DFT results

Calculations on O5OsRbSr2 (Immm, orthorhombic) with r2SCAN shifted to the HSE06 gap yield a computed optical absorption onset relative to Eg of 0.08 eV, a direct-transition absorption onset at α = 10 × 10⁴ cm⁻¹ of 2.79 eV, an α at 589 nm (direct transitions only) of 0.00 per μm and an ideal solar cell efficiency for a 0.5 μm thick absorber with direct absorption only of 8.0 %.
Calculations on Br2Cs2GeI2 (I4/mmm, tetragonal) with r2SCAN+rVV10 shifted to the HSE06 gap yield a computed optical absorption onset relative to Eg of 0.00 eV, a direct-transition absorption onset at α = 10 × 10⁴ cm⁻¹ of 2.36 eV, an α at 589 nm (direct transitions only) of 9.2 per μm and an ideal solar cell efficiency for a 0.5 μm thick absorber with direct absorption only of 27.8 %.
Calculations on Bi3O10P2 (P-1, triclinic) with r2SCAN shifted to the HSE06 gap yield a computed optical absorption onset relative to Eg of 0.01 eV, a direct-transition absorption onset at α = 10 × 10⁴ cm⁻¹ of 1.23 eV, an α at 589 nm (direct transitions only) of 19 per μm and an ideal solar cell efficiency for a 0.5 μm thick absorber with direct absorption only of 31.6 %.
Calculations on Rb2BaCdAs2 (Pmc21) with r2SCAN+rVV10 shifted to the HSE06 gap yield a computed optical absorption onset relative to Eg of 0.12 eV, a direct-transition absorption onset at α = 10 × 10⁴ cm⁻¹ of 2.06 eV, an α at 589 nm (direct transitions only) of 12 per μm and an ideal solar cell efficiency for a 0.5 μm thick absorber with direct absorption only of 22.8 %.
Calculations on NaLiNbCl6 (P-31c) with r2SCAN+rVV10 shifted to the HSE06 gap yield a computed optical absorption onset relative to Eg of 0.16 eV, a direct-transition absorption onset at α = 10 × 10⁴ cm⁻¹ of 4.21 eV, an α at 589 nm (direct transitions only) of 0.052 per μm and an ideal solar cell efficiency for a 0.5 μm thick absorber with direct absorption only of 12.3 %.
Calculations on Ag2GaS4Tl (I-4, tetragonal) with r2SCAN shifted to the HSE06 gap yield a computed optical absorption onset relative to Eg of 0.08 eV, a direct-transition absorption onset at α = 10 × 10⁴ cm⁻¹ of 2.16 eV, an α at 589 nm (direct transitions only) of 9.4 per μm and an ideal solar cell efficiency for a 0.5 μm thick absorber with direct absorption only of 31.0 %.
Calculations on AuOTeY (P4/nmm, tetragonal) with r2SCAN shifted to the HSE06 gap yield a computed optical absorption onset relative to Eg of 0.13 eV, a direct-transition absorption onset at α = 10 × 10⁴ cm⁻¹ of 1.94 eV, an α at 589 nm (direct transitions only) of 11 per μm and an ideal solar cell efficiency for a 0.5 μm thick absorber with direct absorption only of 28.4 %.
Calculations on NaRuP2O7 (C2) with r2SCAN shifted to the HSE06 gap yield a computed optical absorption onset relative to Eg of 0.28 eV, a direct-transition absorption onset at α = 10 × 10⁴ cm⁻¹ of 4.35 eV, an α at 589 nm (direct transitions only) of 0.00 per μm and an ideal solar cell efficiency for a 0.5 μm thick absorber with direct absorption only of 9.8 %.
Calculations on F9HgLi2Rb3 (P-3m1, trigonal) with r2SCAN shifted to the HSE06 gap yield a computed optical absorption onset relative to Eg of 0.12 eV, a direct-transition absorption onset at α = 10 × 10⁴ cm⁻¹ of 1.82 eV, an α at 589 nm (direct transitions only) of 22 per μm and an ideal solar cell efficiency for a 0.5 μm thick absorber with direct absorption only of 27.5 %.
Calculations on Ag2Bi2Cs3Na (Pm, monoclinic) with r2SCAN+rVV10 shifted to the HSE06 gap yield a computed optical absorption onset relative to Eg of 0.35 eV, a direct-transition absorption onset at α = 10 × 10⁴ cm⁻¹ of 1.89 eV, an α at 589 nm (direct transitions only) of 26 per μm and an ideal solar cell efficiency for a 0.5 μm thick absorber with direct absorption only of 25.0 %.
Calculations on Cu2K2PaSe4 (C2/m, monoclinic) with r2SCAN+rVV10 shifted to the HSE06 gap yield a computed optical absorption onset relative to Eg of 0.49 eV, a direct-transition absorption onset at α = 10 × 10⁴ cm⁻¹ of 3.17 eV, an α at 589 nm (direct transitions only) of 0.53 per μm and an ideal solar cell efficiency for a 0.5 μm thick absorber with direct absorption only of 16.9 %.
With r2SCAN shifted to the HSE06 gap, we obtain for AgO4Se (P-1, triclinic) a computed optical absorption onset relative to Eg of 0.03 eV, a direct-transition absorption onset at α = 10 × 10⁴ cm⁻¹ of 2.15 eV, an α at 589 nm (direct transitions only) of 0.00 per μm and an ideal solar cell efficiency for a 0.5 μm thick absorber with direct absorption only of 17.9 %.
With r2SCAN+rVV10 shifted to the HSE06 gap, we obtain for C15H10ClN3O5 (P-1, triclinic) a computed optical absorption onset relative to Eg of 0.03 eV, a direct-transition absorption onset at α = 10 × 10⁴ cm⁻¹ of 3.17 eV, an α at 589 nm (direct transitions only) of 0.75 per μm and an ideal solar cell efficiency for a 0.5 μm thick absorber with direct absorption only of 13.1 %.
Calculations on K2TaCl6 (I4/mmm) with r2SCAN+rVV10 shifted to the HSE06 gap yield a computed optical absorption onset relative to Eg of 0.27 eV, a direct-transition absorption onset at α = 10 × 10⁴ cm⁻¹ of 2.73 eV, an α at 589 nm (direct transitions only) of 0.44 per μm and an ideal solar cell efficiency for a 0.5 μm thick absorber with direct absorption only of 7.9 %.
With r2SCAN shifted to the HSE06 gap, we obtain for Sc7BCl12 (R3) a computed optical absorption onset relative to Eg of 0.04 eV, a direct-transition absorption onset at α = 10 × 10⁴ cm⁻¹ of 1.08 eV and an ideal solar cell efficiency for a 0.5 μm thick absorber with direct absorption only of 29.3 %.
Calculations on MgV4O8 (Pm) with r2SCAN+U shifted to the HSE06 gap yield a computed optical absorption onset relative to Eg of 0.09 eV, a direct-transition absorption onset at α = 10 × 10⁴ cm⁻¹ of 1.83 eV, an α at 589 nm (direct transitions only) of 30 per μm and an ideal solar cell efficiency for a 0.5 μm thick absorber with direct absorption only of 29.4 %.
Calculations on LiSbS2 (C2/c) with r2SCAN shifted to the HSE06 gap yield a computed optical absorption onset relative to Eg of 0.39 eV, a direct-transition absorption onset at α = 10 × 10⁴ cm⁻¹ of 2.04 eV, an α at 589 nm (direct transitions only) of 13 per μm and an ideal solar cell efficiency for a 0.5 μm thick absorber with direct absorption only of 21.2 %.
Calculations on C8H8O2S2 (P-1) with r2SCAN+rVV10 shifted to the HSE06 gap yield a computed optical absorption onset relative to Eg of 0.08 eV, a direct-transition absorption onset at α = 10 × 10⁴ cm⁻¹ of 2.32 eV, an α at 589 nm (direct transitions only) of 6.4 per μm and an ideal solar cell efficiency for a 0.5 μm thick absorber with direct absorption only of 22.2 %.
Calculations on AgCl6Ru (R-3, rhombohedral) with r2SCAN shifted to the HSE06 gap yield a computed optical absorption onset relative to Eg of 0.04 eV, a direct-transition absorption onset at α = 10 × 10⁴ cm⁻¹ of 1.20 eV, an α at 589 nm (direct transitions only) of 25 per μm and an ideal solar cell efficiency for a 0.5 μm thick absorber with direct absorption only of 30.5 %.
Calculations on Bi2Cs3TbTe6 (C2/m, monoclinic) with r2SCAN+rVV10 shifted to the HSE06 gap (remark: 4f levels left out) yield a computed optical absorption onset relative to Eg of 0.22 eV, a direct-transition absorption onset at α = 10 × 10⁴ cm⁻¹ of 2.51 eV, an α at 589 nm (direct transitions only) of 0.00 per μm and an ideal solar cell efficiency for a 0.5 μm thick absorber with direct absorption only of 12.5 %.
Calculations on Mn3O16P4V (Pm, monoclinic) with r2SCAN+U shifted to the HSE06 gap yield a computed optical absorption onset relative to Eg of 0.30 eV, a direct-transition absorption onset at α = 10 × 10⁴ cm⁻¹ of 2.06 eV, an α at 589 nm (direct transitions only) of 20 per μm and an ideal solar cell efficiency for a 0.5 μm thick absorber with direct absorption only of 19.0 %.
Calculations on YAc3P2N6 (P-3m1) with r2SCAN shifted to the HSE06 gap yield a computed optical absorption onset relative to Eg of 0.35 eV, a direct-transition absorption onset at α = 10 × 10⁴ cm⁻¹ of 2.90 eV, an α at 589 nm (direct transitions only) of 0.00 per μm and an ideal solar cell efficiency for a 0.5 μm thick absorber with direct absorption only of 12.8 %.
With r2SCAN shifted to the HSE06 gap, we obtain for AgCu3S2 (Ibam, orthorhombic) a computed optical absorption onset relative to Eg of 0.65 eV, a direct-transition absorption onset at α = 10 × 10⁴ cm⁻¹ of 2.98 eV, an α at 589 nm (direct transitions only) of 0.00 per μm and an ideal solar cell efficiency for a 0.5 μm thick absorber with direct absorption only of 10.0 %.
With r2SCAN shifted to the HSE06 gap, we obtain for AmBiCl2O2 (P4mm, tetragonal) a computed optical absorption onset relative to Eg of 0.30 eV, a direct-transition absorption onset at α = 10 × 10⁴ cm⁻¹ of 5.86 eV, an α at 589 nm (direct transitions only) of 0.00 per μm and an ideal solar cell efficiency for a 0.5 μm thick absorber with direct absorption only of 6.3 %.